Q: What does r²SCAN with HSE06 band edges give for an interstitial hydrogen atom (H_i) in defect chalcopyrite zinc aluminum selenide?
A: The E(+/-) - E_VBM is 1.90 eV and the E_CBM - E(+/-) is 1.40 eV.

Q: What does HSE06 hybrid DFT give for an interstitial fluorine atom paired with a silicon substitutional on zirconium (F_i–Si_Zr) in monoclinic zirconium(IV) oxide (P2_1/c, #14) (remark: Si_Zr–F_i can rearrange into a lower defect; the host may rearrange around Si_Zr–F_i(+2); F_i(+1) can rearrange into a lower defect; F_i can rearrange into a lower defect)?
A: The binding energy of the complex (Fermi level at the host's own trapped hole's level, isolated defects minus complex) is 0.41 eV.

Task: estimate the HSE06 hybrid DFT result for ZnP2N4(02-21) (R-3, #148) (top layer P, then N, P and ZnN3, from the bulk band edges).
Answer: EA 1.3 eV

Q: What does r2SCAN meta-GGA give for La2Y3Si4(100) (P2_1/c, #14) (top layer Si, then La)?
A: The out-of-plane displacement of outer silicon atoms (positive away from the slab centre) is -0.26 Å.

Q: What does r²SCAN with HSE06 band edges give for La on Ca's site in BaCa(CO3)2 (P321) (in the growth that favours it most)?
A: The formation energy E_f of the defect with charge +1 for a Fermi level at the top of the valence band is -2.75 eV, the formation energy E_f of the defect with charge 0 for a Fermi level at the top of the valence band is 2.12 eV and the formation energy E_f of the defect with charge -1 for a Fermi level at the top of the valence band is 5.57 eV.

Q: What does r²SCAN+rVV10 with HSE06 band edges give for Si on N's site in C8H8Cu2N8 (P21/c) (site 4e at 0.32 0.04 0.6, in equilibrium with the phases into which the crystal would decompose)?
A: The ΔH_f (E_F = E_VBM + E_g/2) is 4.39 eV.

Task: estimate the r²SCAN with HSE06 band edges result for Cl on S's site in Ag8GeS6 (Pna21) (site 4a at 0.12 0.27 -0.01, in the growth that favours it most).
Answer: ΔH_f (E_F = E_VBM + E_g/2) 0.33 eV

Task: estimate the r²SCAN+rVV10 result for ordered InAs0.75P0.25(100) (P-43m, #215) (top layer a half layer of As, then 2 In).
Answer: E_surf 0.9 J m-2

Q: What does r2SCAN meta-GGA give for the (110) face of Ca2V2O7(O2) (C2/c, #15) (top layer 2 O, then CaO2)?
A: The E_surf is 0.5 J m-2.

Q: What does r²SCAN with HSE06 band edges give for lead tetraborate (Pmn2_1, #31)?
A: The p-type Fermi-level pinning energy relative to the valence band maximum is 0.67 eV and the n-type doping limit (E_CBM − E_F) is 1.81 eV.

Task: estimate the r2SCAN meta-GGA result for the (101) surface of Ti3Mn2In (P4/mmm) (ending in half a plane of TiIn over Ti).
Answer: out-of-plane displacement of outer titanium atoms (positive away from the slab centre) -0.36 Å and out-of-plane displacement of outer indium atoms (positive away from the slab centre) -0.47 Å

Task: estimate the r²SCAN+rVV10 result for ZnIn3AsTe4(013) (P1, #1) (top layer InTe2, then ZnIn2AsTe and, on the other side, top layer Te, then ZnIn2AsTe).
Answer: γ_avg 0.53 J m-2, occupied surface-state level above the bulk VBM 0.12 eV and mean surface stress (f_xx + f_yy)/2 (tension positive) 0.2 N/m

Q: What does DD-RSH-CAM give for Nd on Sr's site in Sr2NdTaO6 (P21/c) (remark: further charges may be stable; 4f levels left out)?
A: The E(+/0) - E_VBM is 6.06 eV and the E_CBM - E(+/0) is 0.58 eV.

Task: estimate the r2SCAN meta-GGA result for Ta2NiP(10-1) (P2_1/m, #11) (top layer P, then Ta).
Answer: vacuum work function 4.6 eV

Q: What does r2SCAN meta-GGA give for Ba4AgZn3(001) (Pmm2, #25) (top layer Ba, then Zn, Zn, Ba, Ba and Ag)?
A: The vacuum work function is 2.0 eV.

Task: estimate the r²SCAN+U result for Na2Ni(SeO4)2·2H2O(01-1) (P-1, #2) (top layer Na, then H).
Answer: direction-averaged surface stress (tensile positive) -0.3 N/m